1. hydroxylated (101) face of α-cristobalite SiO2 with 4.9 OH nm⁻² present as single silanols, band of the O-H stretch of hydrogen-bonded OH bonded to Si (the lower in wavenumber of 2 such; one mode per cell) at the reacting site after the step O-HfCl3* + glycol → O-HfCl2(OCH2CH2OH)* + HCl (earlier: HfCl4 binds at O-H and loses Cl as HCl), cell covering 1.6 square nanometres: r2SCAN+rVV10 (remark: not checked against measurements; the product may have lower forms) infrared band strength per cell for out-of-plane polarisation 260 km/mol
2. a-InGaZnO (In:Ga:Zn = 2:1:2), O atom (bonded to 2 In, 1 Ga and 1 Zn; 2.85 Å from the defect) at an O vacancy with one H 2.3 Å away (charge -1; as H on metal; the missing O was bonded to 2 In and 1 Zn; the metals nearest to the vacant site are In at 1.6 Å, In at 1.8 Å, Zn at 2.3 Å, Zn at 2.8 Å and Zn at 3.3 Å): LAK on r2SCAN geometries (remark: such values missed their lab check; a learned potential made the glass; metals trap two of the electrons, and in HSE06 such forms are almost never as stable as charge +1) electric quadrupole coupling constant C_Q of the O-17 nucleus 2.25 MHz
3. IrO2 [P42/mnm], Sb migration by the vacancy mechanism, on Ir's site, paired with a vacancy of Ir: RPBE on r2SCAN geometries (remark: the same calculation in r2SCAN missed its lab check; a structure wasn't relaxed in its final electronic state) diffusion activation energy at constant vacancy concentration 3.97 eV
4. HCOO adsorbed on Ru(0001) precovered with 1.3 dmpd per nm², 1.59 nm² cell, dmpd: 2,4-dimethylpentadienyl: rev-vdW-DF2 q_Bader(ads) -0.65 e, ΔWF on adsorption -0.08 eV, wavenumber of the stiffest harmonic adsorbate mode 2921 cm⁻¹